DFT results

Calculations on Ca₅Au₃ (space group I4/mcm) (r2SCAN-relaxed structure) with PBEsol + Boltzmann transport with a constant mean free path (remark: not checked against measurements) yield a transverse orbital magnetoresistance Δρ/ρ at Bλ = 100 T nm (averaged over three axes) of 6.4 %, a transverse orbital magnetoresistance Δρ/ρ at Bλ = 1000 T nm (averaged over three axes) of 110 %, a longitudinal orbital MR (three-axis average, field × mean free path = 100 T nm) of 3.3 % and a longitudinal orbital MR (three-axis average, field × mean free path = 1000 T nm) of 38 %.